Relaxed structures from a DFT study of SiH2Cl adsorbed on Co/Si-terminated CoSi(100) precovered with 1.9 (EtCp) per nm²

They can include metastable forms and reference structures, such as a clean host or a free molecule. Learned potentials proposed many of the starting structures, and made any amorphous part.

A slab (C21ClCo64H29Si65), relaxed in rev-vdW-DF2 with the first 64 atoms held:
180
Lattice="12.4992 0 0 0 12.4992 0 0 0 25" pbc="T T F"
Co 0 2.219 6
Co 6.25 2.219 6
Co 3.125 5.344 6
Co 9.374 5.344 6
Co 0 8.469 6
Co 6.25 8.469 6
Co 3.125 11.594 6
Co 9.374 11.594 6
Si 0.983 0 6.055
Si 7.232 0 6.055
Si 4.107 3.125 6.055
Si 10.357 3.125 6.055
Si 0.983 6.25 6.055
Si 7.232 6.25 6.055
Si 4.107 9.374 6.055
Si 10.357 9.374 6.055
Si 4.687 0.58 6.874
Si 10.937 0.58 6.874
Co 2.468 1.562 6.929
Co 8.718 1.562 6.929
Si 1.562 3.704 6.874
Si 7.812 3.704 6.874
Co 5.593 4.687 6.929
Co 11.842 4.687 6.929
Si 4.687 6.829 6.874
Si 10.937 6.829 6.874
Co 2.468 7.812 6.929
Co 8.718 7.812 6.929
Si 1.562 9.954 6.874
Si 7.812 9.954 6.874
Co 5.593 10.937 6.929
Co 11.842 10.937 6.929
Co 4.687 2.468 8.21
Co 10.937 2.468 8.21
Co 1.562 5.593 8.21
Co 7.812 5.593 8.21
Co 4.687 8.718 8.21
Co 10.937 8.718 8.21
Co 1.562 11.842 8.21
Co 7.812 11.842 8.21
Si 0.58 1.562 8.264
Si 6.829 1.562 8.264
Si 3.704 4.687 8.264
Si 9.954 4.687 8.264
Si 0.58 7.812 8.264
Si 6.829 7.812 8.264
Si 3.704 10.937 8.264
Si 9.954 10.937 8.264
Co 5.344 0 9.139
Co 11.594 0 9.139
Si 3.125 0.983 9.084
Si 9.374 0.983 9.084
Co 2.219 3.125 9.139
Co 8.469 3.125 9.139
Si 0 4.107 9.084
Si 6.25 4.107 9.084
Co 5.344 6.25 9.139
Co 11.594 6.25 9.139
Si 3.125 7.232 9.084
Si 9.374 7.232 9.084
Co 2.219 9.374 9.139
Co 8.469 9.374 9.139
Si 0 10.357 9.084
Si 6.25 10.357 9.084
Co 0.017 2.235 10.432
Co 6.257 2.236 10.424
Co 3.154 5.343 10.424
Co 9.398 5.342 10.427
Co 6.256 8.45 10.417
Co 0.012 8.47 10.415
Co 3.14 11.604 10.42
Co 9.395 11.598 10.419
Si 0.994 0.013 10.48
Si 7.227 0.007 10.465
Si 4.109 3.124 10.512
Si 10.37 3.137 10.495
Si 7.233 6.245 10.492
Si 0.99 6.253 10.484
Si 4.1 9.352 10.484
Si 10.358 9.364 10.484
Si 4.706 0.559 11.302
Si 10.972 0.59 11.289
Co 8.716 1.574 11.292
Si 1.604 3.688 11.335
Si 7.838 3.688 11.317
Si 10.958 6.811 11.334
Co 2.464 7.785 11.323
Co 8.72 7.771 11.326
Si 1.558 9.948 11.287
Si 7.81 9.921 11.274
Co 5.59 10.896 11.295
Co 11.838 10.941 11.317
Co 2.491 1.55 11.367
Co 5.611 4.665 11.371
Co 11.858 4.687 11.361
Si 4.7 6.784 11.352
Co 7.817 11.827 12.549
Co 4.725 2.431 12.628
Co 1.636 5.617 12.582
Co 7.868 5.574 12.596
Co 4.688 8.678 12.577
Co 10.941 8.693 12.582
Co 1.584 11.862 12.575
Co 11.059 2.481 12.678
Si 0.645 1.516 12.82
Si 9.975 4.73 12.811
Si 3.716 10.92 12.823
Si 9.982 10.862 12.806
Si 6.851 1.533 12.871
Si 3.731 4.654 12.877
Si 0.585 7.786 12.87
Si 6.832 7.757 12.861
Si 9.366 0.784 13.271
Co 8.419 9.346 13.371
Co 2.177 9.366 13.375
Si 6.306 10.249 13.416
Si 0.058 10.308 13.44
Co 5.391 12.378 13.394
Si 6.384 3.994 13.487
Si 0.15 4.079 13.467
Co 11.523 12.442 13.488
Si 3.23 0.834 13.576
Co 8.587 2.982 13.566
Co 2.224 3.055 13.569
Co 5.423 6.089 13.569
Co 11.645 6.134 13.57
Si 3.141 7.21 13.575
Si 9.394 7.216 13.585
Si 10.415 2.555 14.81
H 8.732 3.109 15.134
H 5.444 12.478 15.285
C 1.888 2.057 15.437
C 4.508 6.022 15.447
H 2.415 9.594 15.364
H 8.671 9.669 15.363
C 2.78 0.857 15.524
C 10.735 6.075 15.47
C 3.36 6.982 15.548
H 0.815 1.976 15.608
C 5.7 6.763 15.644
C 9.591 7.038 15.565
H 4.388 4.972 15.677
C 11.931 6.815 15.653
Cl 11.017 0.582 15.8
C 2.671 3.182 15.793
H 10.607 5.036 15.755
H 2.351 12.387 15.808
H 6.665 6.315 15.879
H 0.397 6.368 15.888
H 10.997 3.306 15.964
H 2.262 4.162 16.041
H 2.427 6.642 16.013
H 8.66 6.698 16.032
C 5.326 8.126 15.986
C 11.561 8.181 15.992
C 3.961 8.251 15.991
C 10.196 8.31 16
C 4.029 1.334 16.132
H 3.807 10.377 16.141
H 6.793 1.948 16.152
C 3.973 2.704 16.222
H 6.028 8.937 16.178
H 12.266 8.99 16.185
C 3.161 9.488 16.209
C 9.398 9.548 16.222
H 10.043 10.439 16.188
C 5.216 0.46 16.306
H 4.798 3.33 16.56
H 7.317 0.402 16.846
C 6.487 1.123 16.813
H 4.961 12.074 16.918
C 2.366 9.499 17.52
C 8.575 9.534 17.515
H 1.718 8.614 17.603
H 7.935 8.642 17.576
H 1.731 10.396 17.59
H 7.931 10.425 17.581
H 6.342 1.526 17.827
H 3.051 9.495 18.381
H 9.241 9.529 18.39

A slab (C21ClCo64H29Si65), relaxed in rev-vdW-DF2 with the first 64 atoms held:
180
Lattice="12.4992 0 0 0 12.4992 0 0 0 25" pbc="T T F"
Co 0 2.219 6
Co 6.25 2.219 6
Co 3.125 5.344 6
Co 9.374 5.344 6
Co 0 8.469 6
Co 6.25 8.469 6
Co 3.125 11.594 6
Co 9.374 11.594 6
Si 0.983 0 6.055
Si 7.232 0 6.055
Si 4.107 3.125 6.055
Si 10.357 3.125 6.055
Si 0.983 6.25 6.055
Si 7.232 6.25 6.055
Si 4.107 9.374 6.055
Si 10.357 9.374 6.055
Si 4.687 0.58 6.874
Si 10.937 0.58 6.874
Co 2.468 1.562 6.929
Co 8.718 1.562 6.929
Si 1.562 3.704 6.874
Si 7.812 3.704 6.874
Co 5.593 4.687 6.929
Co 11.842 4.687 6.929
Si 4.687 6.829 6.874
Si 10.937 6.829 6.874
Co 2.468 7.812 6.929
Co 8.718 7.812 6.929
Si 1.562 9.954 6.874
Si 7.812 9.954 6.874
Co 5.593 10.937 6.929
Co 11.842 10.937 6.929
Co 4.687 2.468 8.21
Co 10.937 2.468 8.21
Co 1.562 5.593 8.21
Co 7.812 5.593 8.21
Co 4.687 8.718 8.21
Co 10.937 8.718 8.21
Co 1.562 11.842 8.21
Co 7.812 11.842 8.21
Si 0.58 1.562 8.264
Si 6.829 1.562 8.264
Si 3.704 4.687 8.264
Si 9.954 4.687 8.264
Si 0.58 7.812 8.264
Si 6.829 7.812 8.264
Si 3.704 10.937 8.264
Si 9.954 10.937 8.264
Co 5.344 0 9.139
Co 11.594 0 9.139
Si 3.125 0.983 9.084
Si 9.374 0.983 9.084
Co 2.219 3.125 9.139
Co 8.469 3.125 9.139
Si 0 4.107 9.084
Si 6.25 4.107 9.084
Co 5.344 6.25 9.139
Co 11.594 6.25 9.139
Si 3.125 7.232 9.084
Si 9.374 7.232 9.084
Co 2.219 9.374 9.139
Co 8.469 9.374 9.139
Si 0 10.357 9.084
Si 6.25 10.357 9.084
Co 0.018 2.234 10.43
Co 6.257 2.236 10.424
Co 3.154 5.343 10.424
Co 9.397 5.342 10.425
Co 6.256 8.45 10.418
Co 0.01 8.472 10.417
Co 3.141 11.603 10.42
Co 9.395 11.598 10.419
Si 0.994 0.011 10.48
Si 7.227 0.006 10.467
Si 4.11 3.124 10.512
Si 10.371 3.136 10.491
Si 7.233 6.245 10.491
Si 0.99 6.255 10.484
Si 4.1 9.353 10.485
Si 10.357 9.364 10.49
Si 4.707 0.559 11.302
Si 10.972 0.589 11.287
Co 8.716 1.573 11.29
Si 1.606 3.689 11.334
Si 7.838 3.687 11.316
Si 10.957 6.813 11.334
Co 2.463 7.786 11.324
Co 8.723 7.769 11.323
Si 1.557 9.947 11.29
Si 7.81 9.921 11.272
Co 5.592 10.895 11.297
Co 11.838 10.94 11.323
Co 2.492 1.55 11.366
Co 5.612 4.665 11.37
Co 11.86 4.686 11.354
Si 4.699 6.784 11.353
Co 4.726 2.432 12.628
Co 1.636 5.62 12.582
Co 7.868 5.575 12.594
Co 4.687 8.678 12.577
Co 10.942 8.691 12.593
Co 7.82 11.826 12.553
Co 1.585 11.861 12.575
Co 11.06 2.484 12.67
Si 0.646 1.517 12.816
Si 9.974 4.731 12.799
Si 3.717 10.92 12.823
Si 9.986 10.861 12.819
Si 6.853 1.534 12.872
Si 3.731 4.655 12.874
Si 0.585 7.786 12.88
Si 6.831 7.757 12.859
Si 9.368 0.786 13.267
Co 8.419 9.348 13.36
Co 2.177 9.367 13.377
Si 6.308 10.248 13.421
Co 5.392 12.379 13.393
Si 6.388 3.994 13.486
Si 0.152 4.078 13.46
Si 0.059 10.309 13.452
Co 11.527 12.445 13.486
Si 3.232 0.835 13.575
Co 8.593 2.983 13.564
Co 2.224 3.055 13.567
Co 5.424 6.086 13.569
Co 11.643 6.13 13.562
Si 3.141 7.214 13.576
Si 9.391 7.22 13.589
Si 10.427 2.559 14.803
H 8.752 3.108 15.136
H 5.442 12.482 15.286
C 1.884 2.055 15.434
C 4.5 6.015 15.444
C 10.714 6.028 15.432
H 2.445 9.603 15.374
C 2.778 0.856 15.521
C 3.362 6.987 15.548
H 9.135 9.988 15.492
H 0.812 1.97 15.602
C 5.7 6.74 15.65
C 9.57 6.986 15.569
H 4.369 4.965 15.665
H 10.575 4.986 15.698
C 11.908 6.761 15.658
Cl 11.025 0.598 15.774
C 2.664 3.18 15.794
H 2.352 12.385 15.804
H 11.023 3.308 15.95
H 0.371 6.304 15.886
H 6.658 6.279 15.887
H 2.253 4.159 16.042
H 8.635 6.627 16.014
H 2.426 6.656 16.013
C 5.342 8.105 15.999
C 3.978 8.248 15.998
C 4.026 1.336 16.132
C 11.533 8.103 16.077
C 10.166 8.221 16.097
H 3.844 10.375 16.148
H 6.793 1.95 16.154
C 3.966 2.705 16.224
H 6.056 8.905 16.202
C 3.19 9.492 16.218
C 5.214 0.463 16.306
H 12.245 8.886 16.338
C 9.337 9.413 16.435
H 4.79 3.333 16.565
C 6.484 1.127 16.814
H 8.346 9.071 16.782
H 7.313 0.404 16.851
H 4.96 12.078 16.919
H 10.947 10.696 17.16
C 2.4 9.51 17.532
C 9.959 10.338 17.478
H 1.75 8.628 17.62
H 1.768 10.41 17.599
H 9.329 11.222 17.652
H 6.337 1.531 17.828
H 3.086 9.508 18.391
H 10.082 9.806 18.433

A slab (C21ClCo64H29Si65), relaxed in rev-vdW-DF2 with the first 64 atoms held:
180
Lattice="12.4992 0 0 0 12.4992 0 0 0 25" pbc="T T F"
Co 0 2.219 6
Co 6.25 2.219 6
Co 3.125 5.344 6
Co 9.374 5.344 6
Co 0 8.469 6
Co 6.25 8.469 6
Co 3.125 11.594 6
Co 9.374 11.594 6
Si 0.983 0 6.055
Si 7.232 0 6.055
Si 4.107 3.125 6.055
Si 10.357 3.125 6.055
Si 0.983 6.25 6.055
Si 7.232 6.25 6.055
Si 4.107 9.374 6.055
Si 10.357 9.374 6.055
Si 4.687 0.58 6.874
Si 10.937 0.58 6.874
Co 2.468 1.562 6.929
Co 8.718 1.562 6.929
Si 1.562 3.704 6.874
Si 7.812 3.704 6.874
Co 5.593 4.687 6.929
Co 11.842 4.687 6.929
Si 4.687 6.829 6.874
Si 10.937 6.829 6.874
Co 2.468 7.812 6.929
Co 8.718 7.812 6.929
Si 1.562 9.954 6.874
Si 7.812 9.954 6.874
Co 5.593 10.937 6.929
Co 11.842 10.937 6.929
Co 4.687 2.468 8.21
Co 10.937 2.468 8.21
Co 1.562 5.593 8.21
Co 7.812 5.593 8.21
Co 4.687 8.718 8.21
Co 10.937 8.718 8.21
Co 1.562 11.842 8.21
Co 7.812 11.842 8.21
Si 0.58 1.562 8.264
Si 6.829 1.562 8.264
Si 3.704 4.687 8.264
Si 9.954 4.687 8.264
Si 0.58 7.812 8.264
Si 6.829 7.812 8.264
Si 3.704 10.937 8.264
Si 9.954 10.937 8.264
Co 5.344 0 9.139
Co 11.594 0 9.139
Si 3.125 0.983 9.084
Si 9.374 0.983 9.084
Co 2.219 3.125 9.139
Co 8.469 3.125 9.139
Si 0 4.107 9.084
Si 6.25 4.107 9.084
Co 5.344 6.25 9.139
Co 11.594 6.25 9.139
Si 3.125 7.232 9.084
Si 9.374 7.232 9.084
Co 2.219 9.374 9.139
Co 8.469 9.374 9.139
Si 0 10.357 9.084
Si 6.25 10.357 9.084
Co 0.011 2.231 10.431
Co 6.261 2.232 10.422
Co 3.153 5.347 10.419
Co 9.4 5.342 10.427
Co 0.014 8.473 10.416
Co 6.253 8.46 10.421
Co 3.14 11.593 10.414
Co 9.395 11.597 10.42
Si 0.993 0.005 10.489
Si 7.223 0.009 10.464
Si 4.113 3.117 10.498
Si 10.367 3.136 10.494
Si 7.235 6.247 10.489
Si 0.987 6.258 10.486
Si 4.1 9.356 10.497
Si 10.359 9.365 10.486
Si 4.7 0.551 11.341
Si 10.975 0.584 11.291
Co 2.488 1.532 11.317
Co 8.716 1.57 11.291
Si 1.585 3.697 11.297
Si 7.843 3.683 11.314
Co 5.62 4.666 11.348
Si 10.959 6.808 11.336
Co 2.47 7.785 11.323
Co 8.718 7.772 11.325
Si 1.563 9.95 11.29
Si 7.809 9.923 11.277
Co 5.578 10.92 11.323
Co 11.851 10.939 11.323
Co 11.855 4.683 11.365
Si 4.704 6.792 11.354
Co 7.811 11.828 12.545
Co 4.72 2.441 12.601
Co 1.637 5.626 12.579
Co 7.87 5.57 12.593
Co 4.686 8.676 12.603
Co 10.943 8.689 12.58
Co 1.611 11.871 12.603
Co 11.045 2.467 12.669
Si 3.747 4.685 12.826
Si 9.974 4.719 12.817
Si 3.726 10.923 12.833
Si 9.982 10.86 12.802
Si 0.651 1.522 12.86
Si 6.839 1.52 12.876
Si 0.589 7.787 12.873
Si 6.834 7.756 12.87
Si 9.365 0.778 13.27
Co 2.233 3.102 13.388
Co 8.425 9.343 13.373
Co 2.181 9.363 13.377
Si 6.314 10.24 13.426
Si 0.069 10.305 13.449
Si 6.384 3.974 13.465
Si 0.16 4.061 13.477
Co 5.406 12.357 13.533
Co 11.524 12.436 13.489
Si 3.173 0.936 13.597
Co 8.587 2.966 13.567
Co 5.439 6.076 13.555
Co 11.645 6.128 13.567
Si 3.144 7.206 13.603
Si 9.391 7.208 13.579
Si 10.42 2.556 14.81
H 8.709 3.074 15.137
H 8.611 9.643 15.338
H 2.569 3.363 15.418
C 4.527 5.863 15.402
C 4.562 12.153 15.426
C 10.734 6.082 15.471
C 3.337 0.51 15.569
H 4.457 4.796 15.599
C 3.34 6.768 15.566
C 11.92 6.84 15.642
C 9.579 7.032 15.558
H 4.538 11.085 15.624
C 5.68 0.49 15.678
C 5.684 6.646 15.657
H 2.379 9.466 15.73
H 6.698 0.138 15.85
Cl 11.056 0.599 15.791
H 10.62 5.044 15.766
H 2.4 0.058 15.916
H 6.667 6.227 15.869
H 0.392 6.407 15.875
H 10.987 3.321 15.959
H 2.409 6.337 15.953
H 8.648 6.686 16.021
C 11.533 8.204 15.967
C 10.167 8.316 15.979
C 3.81 1.777 16.134
C 5.187 1.781 16.116
C 5.247 7.952 16.124
H 12.226 9.025 16.148
H 9.989 10.447 16.125
C 3.876 8.002 16.162
C 9.357 9.548 16.186
H 5.823 2.627 16.384
C 2.888 2.912 16.413
H 5.912 8.768 16.408
H 1.02 1.8 16.627
C 3.003 9.128 16.601
H 3.426 3.719 16.934
H 3.618 9.992 16.893
C 1.616 2.543 17.175
H 0.983 3.43 17.326
H 1.441 7.897 17.533
C 8.549 9.551 17.489
H 7.892 10.432 17.542
H 7.926 8.649 17.578
C 2.081 8.758 17.77
H 1.426 9.602 18.035
H 1.861 2.124 18.164
H 9.227 9.577 18.355
H 2.679 8.499 18.656
